{"compound": "AlInSc2N4", "space_group": "Pm", "system": "uniaxially strained by -2% along [010]", "method": "r²SCAN", "strain energy per atom [meV atom⁻¹]": 2.831, "uniaxial stress σ (positive in tension) [GPa]": -3.438}
{"compound": "2H-CrS2", "space_group": "P63/mmc", "system": "+5.4% shear strain between [11-20] and [0001]", "method": "r2SCAN+D3(BJ)", "strain energy per atom [meV atom⁻¹]": 1.021, "shear component of the stress tensor [GPa]": 0.288}
{"compound": "CoNiO2", "space_group": "R-3m", "system": "+2.4% equibiaxial strain in (0001)", "method": "rigid-ion Morse (force field)", "strain energy per atom [meV atom⁻¹]": 6.691, "average in-plane stress (tensile positive) [GPa]": 3.195}
{"compound": "GaZn2PN4", "space_group": "I-4", "system": "+2% equibiaxial strain in (001)", "method": "optPBE-vdW", "strain energy per atom [meV atom⁻¹]": 6.084, "average in-plane stress (tensile positive) [GPa]": 4.375}
{"compound": "1T-SnSe2", "space_group": "P-3m1", "system": "+1.5% shear strain between [11-20] and [1-100]", "method": "rVV10", "strain energy per atom [meV atom⁻¹]": 0.607, "shear component of the stress tensor [GPa]": 0.480}
{"compound": "Bi2Sr2O7", "space_group": "Imma", "system": "-2.4% strain along the [001] axis, no transverse cell relaxation", "method": "r²SCAN", "strain energy per atom [meV atom⁻¹]": 5.625, "uniaxial stress σ (positive in tension) [GPa]": -5.058}
{"compound": "ordered In0.5Al0.5Sb", "space_group": "P3m1", "system": "+4.5% equibiaxial strain in (11-20)", "method": "PET-MAD-S 1.6 (machine-learned potential)", "strain energy per atom [meV atom⁻¹]": 34.84, "average in-plane stress (tensile positive) [GPa]": 3.740}
{"compound": "Au5Ag", "space_group": "Cmmm", "system": "-0.5% uniaxial strain along [010]", "method": "PET-OMAD-S (machine-learned potential)", "strain energy per atom [meV atom⁻¹]": 0.058, "uniaxial stress σ (positive in tension) [GPa]": -0.226}